DFT results

Calculations on TiV2MoO6 in R3 (-2.4% isotropic strain within the (11-20) plane) with r2SCAN (remark: doubtful) yield a net magnetization of 0.20 μ_B/atom.
Calculations on HfZr5Rh4Cu2 in I4mm with r2SCAN yield a DOS within ~0.4 eV of EF of 0.787 states/eV per atom.